First-principles data

Compound & Symmetry & Case & Functional & Result \\
\hline
LiMn & Pm-3m & in the MnV lattice & DFT-PBEsol & avg. NN distance rNN 2.457 angstrom; average distance from the Li site to its 8 nearest neighbors 2.457 angstrom \\
MgSnO2 & P4mm & at 4 GPa & HSE06@PBE & computed minimum direct band gap 2.506 eV \\
Al2W & Cmmm & - & RPBE & mean density of states in a window of roughly ±0.2 eV centred on EF 0.655 states/eV per atom \\
Ge3C & P-4m2 & - & DFT-PBEsol & ρ_calc 5.653 g cm⁻³; avg. NN distance rNN 2.191 angstrom; a-axis lattice constant 3.622 angstrom; c 10.30 angstrom; average distance from the C site to its 4 nearest neighbors 2.090 angstrom \\
yttrium orthoaluminate & R-3c & - & DFT (LDA) & lowest optical-branch frequency at the BZ center (negative for an imaginary mode) 26.22 1/cm \\
PdTe2 & - & sheet, -2% biaxial strain in its plane & MACE-MPA-0 (machine-learned potential) & lowest optical-branch frequency at the BZ center (negative for an imaginary mode) 47.79 1/cm \\
InLiCs2I6 & P4/mmm & - & WC & mean atomic volume 40.0 Å3/atom \\
Ga5InN6 & P3m1 & - & DFT-PBE & ΔEf -0.31 eV atom⁻¹ \\
CoLa2O4 & I4/mmm & - & LAK & computed VBM–CBM gap 0.00 eV \\
SiCN2H5BrCl2 & Pmm2 & - & DFT (LDA) & reciprocal of the direction-averaged inverse hole effective mass 0.223 m₀ \\
molybdenum monocarbide & P6_3/mmc & - & DFT (LDA) & mean density of states in a window of roughly ±0.2 eV centred on EF 0.386 states/eV per atom; mean Fermi velocity ⟨vF⟩ 3.719 10⁵ m/s \\
cubic perovskite NbBaO3 & Pm-3m & shear strain of +4.5% between the [110] and [001] directions & PW91 & computed VBM–CBM gap 0.00 eV \\
ZrTiSi4 & Amm2 & +1% biaxial strain in the (001) plane & PET-MAD-S 1.6 (machine-learned potential) & mean atomic volume 15.6 Å3/atom \\
Zn2CdMgS4 & P3m1 & ε_[0001] = -1%, uniaxial & DFT-PBE & computed VBM–CBM gap 1.63 eV \\
MgCaPI & R3m & - & PBE+D3(BJ) & mean atomic volume 25.8 Å3/atom \\
Au5Ag9 & P3m1 & - & DFT-PBEsol & mean atomic volume 16.8 Å3/atom \\
La2TeI2 & - & isolated sheet & PW91 & mean density of states in a window of roughly ±0.2 eV centred on EF 0.403 states/eV per atom \\
Hf2PbSrO6 & Fm-3m & in the SrCaHf2O6 lattice & DFT-PBEsol & avg. NN distance rNN 2.209 angstrom; average distance from the Pb site to its 12 nearest neighbors 2.885 angstrom \\
Ge2S3Se & P3m1 & - & DFT-r2SCAN & mean density of states in a window of roughly ±0.2 eV centred on EF 0.105 states/eV per atom \\
KScMg2F8 & Cm & - & PET-MAD-S 1.6 (machine-learned potential) & ΔEf -3.77 eV atom⁻¹ \\
InGaAl2O6 & R3 & +2% uniaxial strain along [0001] & DFT-r2SCAN & mean atomic volume 9.9 Å3/atom \\
AlGa2BAs4 & Pm & ε_[100] = +1.5%, uniaxial & DFT-PBE & mean atomic volume 21.2 Å3/atom \\
magnesium aluminum oxide & R3m & (0001) biaxial strain, ε = -1.5% & DFT-PBE & (0001) out-of-plane strain 0.741 % \\
PbZnPd4 & P-6m2 & - & DFT-PBE & ρ_calc 11.52 g cm⁻³; avg. NN distance rNN 2.659 angstrom; a-axis lattice constant 4.544 angstrom; c 5.631 angstrom; mean first-shell distance at the Pd site 2.909 angstrom \\